ScCdInO4 (R3m, #160), (11-20) facet, 6.8 Å thick | DFT (LDA) | valence band maximum below the vacuum level 5.92 eV
CuGaSSe (P3m1, #156), (11-20) facet, 7.9 Å thick | DFT-PBE | valence band maximum below the vacuum level 5.03 eV
CaC2-I (I4/mmm), (110) surface, 16.2 Å film | PBEsol+D3 | valence band maximum below the vacuum level 4.94 eV
rutile GeO2 (P42/mnm), (100) surface, 8.9 Å film | PBE+D3(BJ) | valence band maximum below the vacuum level 8.41 eV
ordered Sn0.5Ge0.5O2 (P21/c, #14), (010) facet, 4.7 Å thick | DFT-PBEsol | valence band maximum below the vacuum level 8.07 eV
Sn5ZnO6 (Pm, #6), 2D sheet, 2 monolayers | HSE06@PBE (remark: doubtful) | valence band maximum below the vacuum level 4.72 eV
ZrSSe (P-3m1, #164), 2D sheet, 4 monolayers | DFT (LDA) | valence band maximum below the vacuum level 5.84 eV
HfO2 (Pca21), (100) surface, 7.8 Å film | DFT-PBEsol | valence band maximum below the vacuum level 7.26 eV
CdHgSSe (R3m, #160), (11-20) facet, 4.2 Å thick | HSEsol | valence band maximum below the vacuum level 6.20 eV
LiOH (P4/nmm), sheet, 2 layers | r2SCAN+D4 | valence band maximum below the vacuum level 5.28 eV
In2GaP2Sb (P3m1), (11-20) surface, 8.5 Å film | DFT-HSE06 | valence band maximum below the vacuum level 5.23 eV
BiSb (bismuth antimonide) (R3m, #160), (11-20) facet, 11.2 Å thick | DFT (LDA) | valence band maximum below the vacuum level 4.67 eV